Formula & Symmetry & System & Method & Result \\
\hline
BaAu$_{2}$H & Imm2 & - & DFT (r2SCAN) & formation energy -0.62 eV/atom \\
CaZn2As2 & P-3m1 & - & G0W0@r²SCAN & min. E$_{g}$^dir (G0W0, r2SCAN start) 1.45 eV; offset of the smallest direct gap above the band gap in G0W0 starting from r2SCAN 0.00 eV \\
TbB$_{2}$C$_{2}$ & P4/mbm & element: Tb & PBEsol, harmonic & single-axis r.m.s. vibration amplitude of terbium at 298 K calculated with the PBEsol functional 0.060 Å \\
SnNb$_{2}$CCl$_{2}$ & P$\bar{3}$m1 & - & DFT-PBEsol & formation energy -0.90 eV/atom \\